Calculated properties

SiCl₄ on clean MgO(100), molecular adsorbate, areal density 0.71 nm⁻²
functional: RPBE-D3//r²SCAN+rVV10
remark: not checked against measurements; a bond of the surface opens
E_ads (negative for stable adsorption): -1.39 eV

CH₃NC(CH₃)NCH₂ adsorbed on the Ru(101̄1) surface
functional: rev-vdW-DF2
change in zero-point energy upon adsorption: 0 eV
sum of net atomic Bader charges over the adsorbate: -0.61 e
work function change upon adsorption at one adsorbate per 0.93 nm²: -1.49 eV
highest harmonic wavenumber of the adsorbate: 3064 cm⁻¹

lone silver atom on a free-standing one-layer 1T-PtS₂ membrane with two S vacancies, one in each face and as near each other as possible, landing site, 46 atoms in the sheet supercell
functional: HSE06+rVV10 on r²SCAN+rVV10 geometries
HOMO energy relative to the vacuum level on the atom's side: -5.77 eV
bottom empty electronic level, measured from the vacuum level on the side where the atom sits: -4.63 eV

low-density amorphous InGaZnO₄ (5.24 g/cm³), O vacancy (charge +1; the missing O was bonded to 1 In, 1 Ga and 2 Zn; nearest metals In at 1.9 Å, Zn at 2.3 Å, Zn at 2.4 Å, Ga at 2.7 Å and Zn at 3.6 Å)
functional: HSE06 on r²SCAN geometries
remark: not checked against measurements; a learned potential made the glass; this form is never the stable one in HSE06
overall ESR hyperfine broadening from In, Ga and H nuclei (standard deviation σ): 609.4 mT
rms width of the whole ESR spectrum from In, Ga and H hyperfine coupling with the dominant nucleus omitted: 17.8 mT
spin participation number divided by the number of atoms in the cell (N ≈ 170): 0.025

monoclinic ZrO₂, Te substituting for O (Te_O), O site in a shell of 3 Zr, mean radius 2.09 Å, charge states +2 and +1 with net moments of 0 μB and 1 μB respectively, the +1 state being metastable
functional: HSE06 + one-dimensional multiphonon theory
remark: it has rearranged away from the named sites; one charge is never the lowest (negative U); from an extrapolated curve; near or past the s-wave limit, so it only shows fast capture; depends on where the coupling is taken; such values missed their lab check badly, and real capture can be far faster
electron capture cross section by direct multiphonon emission at room temperature for the defect in charge state +2: 1.5e-13 cm²
electron capture cross section by direct multiphonon emission at 150 K for the defect in charge state +2: 2.3e-13 cm²
electron capture cross section by direct multiphonon emission at 450 K for the defect in charge state +2: 1.2e-13 cm²
direct multiphonon electron capture coefficient at room temperature for the defect in charge state +2: 1e-06 cm³/s
thermal activation energy of σ_n near 300 K, electron capture at q = +2: -0.01 eV

polar Pca2₁ phase of HfO₂ with 6.25 cat.% La and 6.25 cat.% Ta, relaxed lattice parameters and positions (zero stress), one Hf₂₈La₂Ta₂O₆₄ SQS, no configurational averaging
functional: DFT (r2SCAN)
remark: not checked against measurements
B_VRH: 206 GPa
shear modulus (Voigt–Reuss–Hill average): 107 GPa

polar orthorhombic (Pca21) HfO2 with Sr on 6.25% of the cation sites and compensating vacancies on 3.12% of the O sites, with the dopants filling adjacent cation planes in turn, normal to the polar phase's c axis, stress-free, Hf30Sr2O62 cell
functional: DFT (r2SCAN)
remark: not checked against measurements
calculated band-gap energy (counting any defect levels): 4.37 eV

acid hydrolysis of the Si–N bond in the silicon nitride cluster model Si(NH₂)F₂-NHSiH₃ by H₃O⁺ in aqueous solution, with 3 extra explicit water molecules and 1 M etchant, via an associative route
functional: r²SCAN-D4/SMD//B3LYP-D4
remark: this method missed its lab check
free energy ΔG at 25 °C of transition state 4 (formation of the Si-O bond) relative to the free reactants: -18.7 kJ/mol
ΔG(INT4) vs. separated reactants (adduct, 25 °C): -51.9 kJ/mol
Gibbs energy of the fifth transition state relative to the separated reactants (Si-N breaks and H transfer, 25 °C): -14.0 kJ/mol
free energy of the product complex with respect to the isolated reactants at 25 °C: -80.1 kJ/mol

gas-phase dissociation ZrH(NHMe)3⁺ → Zr(NHMe)3 + H⁺
functional: ωB97M-V//ωB97X-D3(BJ)
remark: not checked against measurements
dissociation energy D_0: 8.91 eV

adsorbed copper cluster of 6 atoms on clean α-MoO₃(010), most favorable adsorption geometry found, cluster unreacted with the surface
functional: rev-vdW-DF2
remark: the same calculation in r2SCAN+rVV10 missed its lab check; may include a change of the surface itself
E_b = [n E_adatom/slab − E_cluster/slab − (n − 1) E_slab]/n: 0.02 eV
energy per metal atom referenced to the bulk phase of the metal: 0.87 eV
binding energy per atom relative to free atoms (positive = bound): 2.73 eV
E_4 + E_2 − E_N (adsorbed clusters, N the total number of atoms): -0.33 eV
E_3 + E_3 − E_N (adsorbed clusters, N the total number of atoms): 0.72 eV

Al₀.₂₅Ga₀.₇₅N/GaN(0001) with the Al₀.₂₅Ga₀.₇₅N coherently strained to the substrate, N atom (bonded to 1 H at 1.01 Å and 3 Ga at 1.95 Å; bonded to the added H; 3.7 Å into the Al0.25Ga0.75N from the interface at the Ga face (0001) of GaN) at interstitial H (charge +1; 2.7 Å into the Al0.25Ga0.75N from the interface at the Ga face (0001) of GaN) in a stack
functional: hybrid DFT (HSE06)
remark: one small model of the interface; the alloy is an ordered stand-in
ground-state intrinsic atomic orbital charge q_IAO of N: -0.80 e

alpha-Al2O3 (R-3c), vacancy of Al, charge +3, spin 2, about C1 symmetry, nucleus: O with 4 Al at 1.86 to 1.97 Å, 2.33 Å from the atom with the most spin
functional: r²SCAN on HSE06 geometries
remark: a lower, rearranged state exists; the state is in doubt; the ground state is unsure
electric quadrupole interaction constant eQV_zz/h of O-17: 2.81 MHz
integrated spin magnetization in the atom's Voronoi volume: 0.114 electrons

perovskite-structured BaTiO₃, T = 0 K, single domain, constant-strain conditions, stress-free R3m geometry, pseudo-cubic c ≥ b ≥ a
functional: DFT (PBEsol)
remark: the same calculation in r2SCAN+rVV10 missed its lab check; the cell is polar, so this may be a frozen ferroelectric's response
static dielectric constant ε_0 in the a direction: 56.2
static relative permittivity along the b axis: 56.2
total (ionic + electronic) dielectric constant in the c direction: 55.3

cubic RhSi (#198), Si-on-Rh antisite (Si_Rh)
functional: PBEsol + dilute-defect thermodynamics
remark: not checked against measurements; may not be converged with the cell's size
E_f,eff (low T, stoichiometric composition): 3.49 eV

loss of one H atom from adsorbed Mo(C₂H₅)Br₃ to the Mo(110) surface, leaving Mo(C₂H₄)Br₃* and H*
functional: r²SCAN+rVV10//rev-vdW-DF2
remark: the same calculation in rev-vdW-DF2 missed its lab check
E_a from the adsorbed reactant: 0.65 eV

reaction Ta(N(CH3)2)2* → Ta(CH3NCH2)(N(CH3)2)* + H* on Si-terminated TaSi2(10-12)
functional: RPBE//rev-vdW-DF2
remark: this method puts whole depositions too far uphill
reaction energy at infinite separation of the adsorbed species: 0.40 eV

monoclinic HfO2 (P21/c), F on O's site next to a vacancy of O, charge 0, spin 1/2, on the O site with 4 Hf at a mean 2.20 Å and the O site with 3 Hf at a mean 2.08 Å, about C1 symmetry, nucleus: Hf with 6 O at 2.03 to 2.28 Å, 3.28 Å from the atom with the most spin
functional: r²SCAN on HSE06 geometries
remark: hardly checked against measurements for such a metal; the orbital term is left out, and may be large; the isotropic part lacks core polarization
isotropic hyperfine coupling constant of ¹⁷⁷Hf: -9.04 MHz
¹⁷⁷Hf dipolar HFC A_dip (A∥ = A_iso + 2A_dip): -2.59 MHz

gas-phase reaction InMe2(OCH2CF3) → InMe2 + OCH2CF3
functional: a collision-limit estimate on CCSD(T)//PBE0-D3(BJ)
remark: not checked against measurements
log10 of the upper limit to the high-pressure-limit rate constant (s⁻¹) at 200 °C: -21.1
log10 of the upper limit to the high-pressure-limit rate constant (s⁻¹) at 300 °C: -14.0
log10 of the upper limit to the high-pressure-limit rate constant (s⁻¹) at 400 °C: -8.9

a-In-Zn-O (cation ratio In:Zn = 1:3), O atom (bonded to 1 In and 3 Zn; 3.54 Å from the defect) at an O vacancy (charge 0; the missing O was bonded to 2 In and 2 Zn; nearest metals Zn at 1.6 Å, In at 2.0 Å, Zn at 2.2 Å, In at 2.6 Å and Zn at 2.7 Å)
functional: DFT (r2SCAN)
remark: not checked against measurements; a learned potential made the glass; it may ionize in a larger cell; with the core hole its sign may differ
initial-state oxygen 1s core-electron binding energy minus its mean value in the film without defects: -0.04 eV
change in the atom's initial-state O 1s binding energy on introducing the defect: 0.09 eV

am-In₂O₃, O atom (bonded to 4 In; 3.89 Å from the defect) at an O vacancy holding two H (charge +2; as one H on metal and a hydroxyl; the missing O was bonded to 4 In; nearest metals In at 2.1 Å, In at 2.5 Å, In at 2.8 Å, In at 2.9 Å and In at 3.5 Å)
functional: DFT (r2SCAN)
remark: not checked against measurements; a learned potential made the glass; without the cell's charged background, about 0.2 eV higher per unit of positive charge; with the core hole its sign may differ
initial-state oxygen 1s core-electron binding energy minus its mean value in the film without defects: 0.57 eV
change in the atom's initial-state O 1s binding energy on introducing the defect: 0.27 eV

single gas-phase pair of neutral In and Sn atoms, stationary Sn atom bombarded by In at the stated lab energy, classical treatment, repulsive wall only, lowest state found
functional: scalar-relativistic r²SCAN
remark: not checked against measurements
stopping cross section due to elastic nuclear collisions at 197 eV: 535 eV Å²
stopping cross section due to elastic nuclear collisions at 590 eV: 1060 eV Å²
stopping cross section due to elastic nuclear collisions at 1967 eV: 1990 eV Å²
stopping cross section due to elastic nuclear collisions at 5902 eV: 3240 eV Å²

gaseous SiH2BrI, name: bromoiodosilane
functional: r²SCAN-D4//ωB97X-D3(BJ)
remark: this method's mean absolute error is over its lab check's limit
IE_v: 9.66 eV

Ti(NEtMe)4 adsorbed on bare C54-TiSi2(001), coverage 0.64 per nm², intact
functional: r²SCAN+rVV10
remark: not checked against measurements; partly dissociated, with a bond stretched by over 18%; the thin slab distorts; the surface is metastable, as it has a lower form; at best metastable, as a reacted form is lower in r2SCAN+rVV10; a bond of the surface opens
E_ads (negative for stable adsorption): -2.16 eV

amorphous In-Ga-Zn oxide (In:Ga:Zn = 2:1:1), Ga atom (bonded to 4 O at 1.83 to 1.88 Å), defect-free, quenched sample 6
functional: HSE06 on r²SCAN geometries
remark: such values missed their lab check; a learned potential made the glass
⁷¹Ga NMR quadrupolar coupling parameter C_Q: 19.5 MHz

a-InGaZnO (In:Ga:Zn = 1:4:1), O atom (bonded to 2 Ga and 1 Zn at 1.82 to 1.90 Å), pristine structure from quench run 2
functional: r²SCAN with semicore states
remark: such values missed their lab check; a learned potential made the glass
electric quadrupole coupling constant C_Q of the O-17 nucleus: 5.08 MHz

loss of one H atom from adsorbed CH₂CHC to the surface, forming CHCHC* and H*, on Al-terminated Al₃Ta(110)
functional: rev-vdW-DF2
remark: this method missed its lab check
E_a from the adsorbed reactant: 1.21 eV

SiHMe3 adsorbed on β-Si3N4(0001) with 6.0 OH and 6.0 NH per nm², molecular adsorbate, areal density 0.67 nm⁻²
functional: ωB97M-V//r²SCAN+rVV10
remark: not checked against measurements; the surface is metastable, as it has a lower form
E_ads (negative for stable adsorption): -0.64 eV

t-phase HfO₂ (P42/nmc) with 6.25% Al (cation-site basis) and 1.56% compensating O vacancies (O-site basis), Hf₃₀Al₂O₆₃ SQS supercell, one configuration, matched to the polar phase's (001) plane at +3% biaxial strain, own lowest-energy orientation
functional: HSE06 on r²SCAN+rVV10 geometries
remark: the same calculation in r2SCAN+rVV10 missed its lab check; the tetragonal cell is distorted, and is tetragonal only on average
excess energy over the monoclinic thin film: 119.4 meV per formula unit

clean Ir(111) surface, surface Ir atom (bonded to 9 Ir, and to 2 C and Co of the adsorbate; 0.2 Å above the adsorbate-free surface's top heavy atom) beside intact adsorbed CoCp2, surface concentration Γ = 0.98 nm⁻²
functional: RPBE ΔSCF on r²SCAN+rVV10 geometries
remark: its lab check passed, but had no case like this; partly dissociated, with a bond stretched by over 18%
iridium 4f7/2 electron binding energy below the Fermi level after calibration against a single experimental peak: 60.61 eV
Ir 4f7/2 relative binding energy (substrate line set to zero): -0.19 eV

hydrogenated amorphous carbon (a-C:H) with 36% H (modelled as C96H54), one NO molecule
functional: transition-state theory on r²SCAN on r²SCAN+rVV10 geometries
remark: not checked against measurements; the glass is a bond-switching model; the search can miss sites where the gas takes an electron or reacts; may hold only below about 10^5 Pa; uncertain by an order of magnitude or more; a real film may be far more permeable; in some cells a lower path may be missing, or the barrier is only a lower bound for its path, or the gas reacts beyond the saddle
dilute-gas permeability at 25 °C (log10 of the value in mol/(m s Pa), median of 5 cells): -41.7

gaseous RuO2F2, name: difluorodioxoruthenium
functional: binary-encounter-Bethe (BEB) theory on Hartree-Fock orbitals with an ωB97M-V threshold
remark: not checked against measurements; its ionization threshold is unsure; Hartree-Fock's electronic state may differ from DFT's
σ_max (total electron-impact ionization): 7.83 Å²
energy of the electron-impact ionisation cross-section maximum: 115 eV

gaseous Si2H3⁺, cation of: disilenyl radical
functional: ωB97M-V//ωB97X-D3(BJ)
lowest-energy spin multiplicity: 1